First-principles data

Q: What does r²SCAN+rVV10 give for the reaction O-H* + SnBr4 → O-SnBr3* + HBr (first ligand exchange) on α-cristobalite SiO2(101) at a hydroxyl coverage of 4.9 nm⁻² (one OH per silanol Si) (slab area 1.63 nm² per cell) (remark: this method missed its lab check on barriers)?
A: The transition-state energy above the adsorbed reactants is 0.77 eV, the transition state energy ETS referenced to the non-interacting reactants is 0.17 eV, the reverse energy barrier from the product state before desorption is 0.21 eV and the largest energy rise from any state to any later state along the reaction coordinate, including product desorption is 1.09 eV.